Calculations on nitrogen solute at the Σ3[11̄0](112) symmetrical tilt grain boundary in body-centered cubic tungsten (areal solute density 1/0.74 nm⁻²) with r²SCAN (remark: not checked against measurements) yield a free-surface segregation energy from an interstitial site in bulk W (negative if bound) (solute left where the cleavage finds it) of -3.04 eV.